r2SCAN+rVV10 run on H-covered Si(110) with one adatom bound to each topmost Si, etch step (*Si)(*SiH)2Si(CH3) + HF(g) → (*Si)(*SiH)SiF(CH3) + *SiH2 (HF breaking the Si-Si chain bond), 1.25 nm² surface cell finished: Si-F distance at the transition state (a bond that the reaction forms) = 1.99 Å, Si-H distance at the transition state (a bond that the reaction forms) = 1.67 Å, scissile F–H bond length in the transition structure = 1.35 angstrom, scissile Si–Si bond length in the transition-state geometry = 2.70 angstrom, TS imag. freq. (lower limit) = 790 cm-1